| formula | system | functional | r(Rh···O) of the scissile bond in the transition structure [angstrom] | abs(ν_imag) at the TS, rigid slab [cm⁻¹] | net Bader charge of the adsorbate at the transition state [e] | ZPE difference between transition state and initial state [eV] |
|---|---|---|---|---|---|---|
| Rh(CH2CHCH2)(CO)2* dissociation into Rh(CH2CHCH2)(CO)* and CO* on H-precovered Rh(111) (9.9 H/nm²) | slab cell with a surface area of 1.01 nm² | rev-vdW-DF2 | 3.01 | 29 | -0.22 | -0.02 |